Simulation summary

[rev-vdW-DF2] cyclic C(C(CH2)2)CH(O)CHC(CH)CHCH adsorbed on Ru(0001) (remark: this method missed its lab check): formation energy relative to CH4(g), H2O(g) and H2(g) = 8.09 eV